First-principles data

With r2SCAN, we obtain for the (100) surface of Hf2Ga5 (P4/mbm) (9.3 Å film) (remark: doubtful: it includes the strain energy of another functional's geometry) a surface energy per unit area of 1.55 J/m2.
Calculations on the (010) surface of Sc3NO3 (P21/m) (6.3 Å film) with MACE-MPA-0 (machine-learned potential) yield a surface energy per unit area of 1.67 J/m2.
Calculations on a (110) slab of Ni<sub>2</sub>VP<sub>3</sub> (Pmc2<sub>1</sub>) (thickness t = 9.0 Å) with r2SCAN-L (remark: doubtful: it includes the strain energy of another functional's geometry) yield a surface energy per unit area of 1.00 J/m2.
Calculations on a (010) slab of Cd<sub>4</sub>HgSeTe<sub>4</sub> (Cm) (thickness t = 4.5 Å) with PET-MAD-S 1.6 (machine-learned potential) yield a surface energy per unit area of 0.22 J/m2.
With r2SCAN, we obtain for a (110) slab of MoCu (P4/mmm) (thickness t = 5.4 Å) a surface energy per unit area of 2.78 J/m2.
With PET-OMat-S (machine-learned potential), we obtain for a (10-10) slab of Sc<sub>2</sub>AsTe (R-3m) (thickness t = 11.3 Å) a surface energy per unit area of 1.16 J/m2.
Calculations on the (110) surface of SrCuGe (I41md) (6.1 Å film) with PBEsol yield a surface energy per unit area of 0.91 J/m2.
Calculations on the (100) surface of Ti2TaNbN4 (I4/mmm) (8.6 Å film) with HSE06 (remark: doubtful: it includes the strain energy of another functional's geometry) yield a surface energy per unit area of 1.30 J/m2.
With HSE06, we obtain for a (100) slab of LiO<sub>3</sub> (lithium ozonide) (Imm2) (thickness t = 8.2 Å) (remark: doubtful: it includes the strain energy of another functional's geometry) a surface energy per unit area of 0.28 J/m2.
With vdW-DF3-opt1, we obtain for a (11-20) slab of Be<sub>2</sub>HgZnTe<sub>4</sub> (P3m1) (thickness t = 10.4 Å) (remark: doubtful: it includes the strain energy of another functional's geometry) a surface energy per unit area of 0.27 J/m2.
Measurements on Al2O3 (phase not stated) find a mean surface energy of 0.905 J/m² (face). With r2SCAN, we obtain for the (001) surface of Al2O3 (P21/c) (5.0 Å film) a surface energy per unit area of 1.01 J/m2.
With r2SCAN, we obtain for a (11-20) slab of Cd<sub>4</sub>ZnSeTe<sub>4</sub> (R3m) (thickness t = 8.9 Å) a surface energy per unit area of 0.26 J/m2.